Simulation summary

Calculations on LuScGe2 (Amm2, No. 38) with r²SCAN yield an intrinsic resistivity at 300 K of 23.5 μΩ·cm. With PBEsol, we obtain for ZrIr2Cu (P4/mmm, No. 123) an intrinsic resistivity at 300 K of 19.9 μΩ·cm. With PBEsol, we obtain for W2Ru3Al3 (P-6m2, No. 187) an intrinsic resistivity at 300 K of 56.4 μΩ·cm. Calculations on HfTiZnCu (P4mm) with PBEsol yield an intrinsic resistivity at 300 K of 24.3 μΩ·cm. Calculations on Hf3AuAl3Si2 (P-62m, No. 189) with PBEsol yield an intrinsic resistivity at 300 K of 128.9 μΩ·cm. Calculations on Sr2Au2GeSi (P4mm, No. 99) with PBEsol yield an intrinsic resistivity at 300 K of 81.1 μΩ·cm. With PBEsol, we obtain for PdNi3Si2 (P4mm) an intrinsic resistivity at 300 K of 13.3 μΩ·cm. Calculations on IrO2 (P42/mnm) (+3% uniaxial strain along [001], other dimensions held) with PBEsol yield an intrinsic resistivity at 300 K of 8.6 μΩ·cm. In the lab, unstrained IrO2 (rutile, P42/mnm) shows a resistivity of 49 μΩ cm (300 K). With r²SCAN, we obtain for Pd3Ag (Cmmm) an intrinsic resistivity at 300 K of 8.2 μΩ·cm. Calculations on face-centered cubic Pd with r²SCAN yield an intrinsic resistivity at 300 K of 9.5 μΩ·cm. In the lab, it shows a resistivity of 10.8 μΩ cm (fcc, 273 K). With r²SCAN, we obtain for TiMoN (P31m, No. 157) an intrinsic resistivity at 300 K of 50.4 μΩ·cm. Calculations on Mg2LaAg2 (I4/mmm, No. 139) with PBEsol yield an intrinsic resistivity at 300 K of 17.3 μΩ·cm.